First-principles data

Mg3RhAg2 (space group P-3m1), neutral Rh vacancy, 48-atom cell by HSE03 -> N(E) within ~0.4 eV of EF 0.284 states/eV per atom
RbKPtTe2 (space group Imm2), (100) surface, 4.0 Å film by DFT (PBEsol) (remark: doubtful) -> electron work function 3.43 eV
Ti2CuAl3 (space group P3m1), neutral Al-on-Ti antisite (next to 3 Al, 3 Cu and 6 Ti), 24-atom cell by DFT (PBEsol) -> N(E) within ~0.4 eV of EF 0.697 states/eV per atom
K2PdTe2 (space group Immm), (100) surface, 8.0-Å-thick slab by vdW-DF-cx (remark: doubtful: it includes the strain energy of another functional's geometry) -> surface energy 0.69 J m⁻²